Simulation summary

PBE0 predicts that Ca on Hf's site next to Sr on Hf's site in monoclinic HfO2 [P21/c] (remark: the host may rearrange around Ca_Hf–Sr_Hf(-2); the host may rearrange around Ca_Hf(0)) has a binding energy E_b for Ca_Hf⁰ + Sr_Hf²⁻ → (Ca_Hf-Sr_Hf)²⁻ (> 0 is attractive) of 1.17 eV.
HSE06 predicts that an Al–vacancy defect pair (Al_Hf–V_O) in ordered Hf₀.₅Zr₀.₅O₂ [Pc] (ordered alloy) has a binding energy E_b for E_F at midgap (> 0 is attractive) of 1.24 eV, a binding energy E_b for E_F at the CBM (> 0 is attractive) of -0.24 eV and a binding energy E_b for neutral defects (> 0 is attractive) of 3.62 eV.
HSE06 gives C on Al's site next to a vacancy of O in alpha-Al2O3 [R-3c] (remark: a lower state of C_Al–v_O(+4) may be missing; C_Al–v_O(+4) may not be converged; C_Al–v_O can rearrange into a lower defect) a binding energy E_b for E_F at the VBM (> 0 is attractive) of 0.04 eV.
HSE06 gives C on N's site next to S on N's site in wurtzite GaN [P63mc] a binding energy E_b for E_F at midgap (> 0 is attractive) of 0.48 eV, a binding energy E_b for E_F at the CBM (> 0 is attractive) of 0.48 eV and a binding energy E_b for neutral defects (> 0 is attractive) of 2.89 eV.
r2SCAN gives a C–vacancy defect pair (C_Si–V_Si) in α-quartz silica (remark: C_Si–v_Si(0) may not be converged; C_Si–v_Si can rearrange into a lower defect) a binding energy E_b for C_Si⁰ + V_Si⁰ → (C_Si-V_Si)⁰ (> 0 is attractive) of 0.72 eV.
r2SCAN gives a C–O defect pair (C_N–Oᵢ) in beta-silicon nitride [P6₃/m] (remark: the host may rearrange around C_N–O_i(-3); the host may rearrange around O_i(-2)) a binding energy E_b for C_N¹⁻ + Oᵢ²⁻ → (C_N-Oᵢ)³⁻ (> 0 is attractive) of -0.78 eV.
r2SCAN gives a B–P defect pair (B_Si–P_Si) in beta-silicon carbide a binding energy E_b for B_Si¹⁻ + P_Si¹⁺ → (B_Si-P_Si)⁰ (> 0 is attractive) of 0.51 eV.
HSE06 predicts that a F–Nb defect pair (F_O–Nb_Zr) in monoclinic zirconia has a binding energy E_b for Fermi level at the host's own trapped hole's level (> 0 is attractive) of -0.30 eV, a binding energy E_b for E_F at midgap (> 0 is attractive) of -0.30 eV, a binding energy E_b for E_F at the CBM (> 0 is attractive) of 0.23 eV and a binding energy E_b for neutral defects (> 0 is attractive) of 1.00 eV.
r2SCAN predicts that Ca on Al's site next to Li on Al's site in wurtzite AlN [P63mc] (remark: the host may rearrange around Ca_Al–Li_Al(+1)) has a binding energy E_b for Ca_Al⁰ + Li_Al¹⁺ → (Ca_Al-Li_Al)¹⁺ (> 0 is attractive) of 0.72 eV.
HSE06 gives a Ga–Li defect pair (Ga_As–Liᵢ) in zinc-blende gallium arsenide [F4̄3m] a binding energy E_b for E_F at the VBM (> 0 is attractive) of 0.07 eV, a binding energy E_b for E_F at midgap (> 0 is attractive) of 0.84 eV, a binding energy E_b for E_F at the CBM (> 0 is attractive) of 0.88 eV and a binding energy E_b for neutral defects (> 0 is attractive) of 1.47 eV.
HSE06 predicts that an Y–Y defect pair (Y_Hf–Y_Hf) in hafnium silicate (HfSiO₄) [I4₁/amd] has a binding energy E_b for E_F at the VBM (> 0 is attractive) of 0.34 eV, a binding energy E_b for E_F at midgap (> 0 is attractive) of -0.35 eV, a binding energy E_b for E_F at the CBM (> 0 is attractive) of -0.35 eV and a binding energy E_b for neutral defects (> 0 is attractive) of 0.34 eV.
HSE06 gives Si on Ge's site next to a vacancy of Ge in rutile GeO2 [P42/mnm] (remark: the host may rearrange around Si_Ge–v_Ge(0); Si_Ge–v_Ge can rearrange into a lower defect; v_Ge(0) can rearrange into a lower defect; the host may rearrange around v_Ge(0); v_Ge can rearrange into a lower defect) a binding energy E_b for neutral defects (> 0 is attractive) of -0.06 eV.
HSE06 predicts that Ca on Y's site next to Ge on Y's site in cubic Y2O3 [Ia-3] (remark: the host may rearrange around Ca_Y(+1)) has a binding energy E_b for Fermi level at the host's own trapped hole's level (> 0 is attractive) of 0.94 eV.
r2SCAN gives a Ge–O defect pair (Ge_Si–Oᵢ) in diamond cubic silicon a binding energy E_b for Ge_Si⁰ + Oᵢ⁰ → (Ge_Si-Oᵢ)⁰ (> 0 is attractive) of 0.00 eV.
HSE06 gives a Zr–vacancy defect pair (Zr_In–V_In) in c-indium oxide (remark: the host may rearrange around Zr_In–v_In(+1)) a binding energy E_b for Zr_In¹⁺ + V_In⁰ → (Zr_In-V_In)¹⁺ (> 0 is attractive) of 0.53 eV.
PBE0 predicts that a Cl–vacancy defect pair (Cl_O–V_O) in wurtzite zinc oxide [P6₃mc] has a binding energy E_b for Cl_O¹⁺ + V_O²⁺ → (Cl_O-V_O)³⁺ (> 0 is attractive) of -0.79 eV and a binding energy E_b for Cl_O¹⁺ + V_O⁰ → (Cl_O-V_O)¹⁺ (> 0 is attractive) of 0.10 eV.